Task: estimate the DD-r²SCAN result for hafnium-site antimony in zircon-type HfSiO4 (net spin 1 μB at charge -2 and 0 μB at charge -3) (remark: one charge is never the lowest (negative U); a lower electronic state was found; one vibration describes it poorly; such barriers missed their lab check, and real ones can be far lower).
Answer: classical barrier for electron capture at charge state -2 (configuration-coordinate diagram) 0.24 eV and nonradiative electron capture barrier in the Marcus approximation, charge state -2 before capture 0.16 eV

Q: What does HISS give for a complex of silicon-site germanium and silicon-site boron in low quartz (SiO2) (net spin 1 μB at charge -2 and 0 μB at charge -3, in a metastable form at charge -2) (remark: it has rearranged away from the named sites; one charge is never the lowest (negative U); the pair isn't bound at some charges; an unsure charge correction; such barriers missed their lab check, and real ones can be far lower)?
A: The classical barrier for electron capture at charge state -2 (configuration-coordinate diagram) is 0.26 eV and the nonradiative electron capture barrier in the Marcus approximation, charge state -2 before capture is 0.32 eV.

Q: What does HISS give for titanium-site palladium in antiferrodistortive SrTiO3 (net spin 0 μB at charge 0 and 1 μB at charge -1) (remark: depends on the cell's size; may include a distortion of the host itself; from an extrapolated curve; such barriers missed their lab check, and real ones can be far lower)?
A: The classical barrier for electron capture at charge state 0 (configuration-coordinate diagram) is 0.00 eV.

Q: What does DD-r²SCAN give for titanium-site iron in rutile TiO2 (net spin 4 μB at charge 0 and 5 μB at charge -1) (remark: depends on the cell's size; the host also self-traps holes; from an extrapolated curve; such barriers missed their lab check, and real ones can be far lower)?
A: The E_b,p (classical, CC diagram, q = -1 before capture) is 0.03 eV and the Marcus barrier for hole capture in charge state -1 is 0.04 eV.

Task: estimate the r2SCAN result for an oxygen self-interstitial in m-ZrO2 (net spin 1 μB at charge +1 and 0 μB at charge 0) (remark: one charge is never the lowest (negative U); one vibration describes it poorly; the host also self-traps holes; from an extrapolated curve; such barriers missed their lab check, and real ones can be far lower).
Answer: E_b,p (classical, CC diagram, q = 0 before capture) 0.18 eV and Marcus barrier for hole capture in charge state 0 0.18 eV

Q: What does r2SCAN give for an yttrium monovacancy in C-type Y2O3 (on the Y site with 6 O neighbours at a mean 2.28 Å, net spin 0 μB at charge -1 and 1 μB at charge -2, in a metastable form at charge -2) (remark: one charge is never the lowest (negative U); one vibration describes it poorly; from an extrapolated curve; such barriers missed their lab check, and real ones can be far lower)?
A: The classical barrier for electron capture at charge state -1 (configuration-coordinate diagram) is 0.03 eV.

Task: estimate the DD-r²SCAN result for a complex of a silicon monovacancy and silicon-site boron in zinc-blende SiGe (an ordered alloy, net spin 1 μB at charge 0 and 2 μB at charge -1) (remark: the spin is unsure; from an extrapolated curve; such barriers missed their lab check, and real ones can be far lower).
Answer: classical barrier for electron capture at charge state 0 (configuration-coordinate diagram) 0.81 eV

Q: What does HISS give for Al on Ge's site next to N on Ge's site in diamond-cubic Ge (Fd-3m) (net spin 1 μB at charge -1 and 0 μB at charge -2) (remark: one charge is never the lowest (negative U); from an extrapolated curve; such barriers missed their lab check, and real ones can be far lower)?
A: The E_b,p (classical, CC diagram, q = -2 before capture) is 0.09 eV.